At the HSE12s+SOC level, Ag₄CaAs₂ (space group R3̄m) shows a density of states within about 0.2 eV of the Fermi energy of 0.042 states/eV per atom. According to HSE12s, Ta₂Ti₄CN₂ (space group C2) has a calculated band gap Eg of 0.00 eV. At the PBEsol level, InScB₂Sb₄ (space group I4̄2m) shows a density of states within about 0.2 eV of the Fermi energy of 0.227 states/eV per atom. At the HSE06 level, CdRh2Zn (space group Fm-3m) shows a calculated band gap Eg of 0.00 eV. At the PBEsol+SOC level, Fr₂MoCuI₆ (space group Fm3̄m) (remark: not the ground state) shows a largest local spin magnetic moment μ_spin of 2.415 μB and a largest absolute orbital contribution to an atom's magnetic moment of 0.003 μB. According to SevenNet-0+D3(BJ) (machine-learned potential), CdSbO₂Cl (space group P2₁/m) has a mean atomic volume of 18.2 Å^3/atom. At the HSE06+D3(BJ) level, VSnS₂Te₂ (space group P3m1) shows a density of states within about 0.2 eV of the Fermi energy of 0.168 states/eV per atom, a spin polarization ratio near the Fermi energy of 44.30 % and a largest local spin magnetic moment μ_spin of 1.860 μB. At the GFN1-xTB (tight binding) level, Si₄GeSn₃ (space group R3m) shows a mean atomic volume of 26.0 Å^3/atom.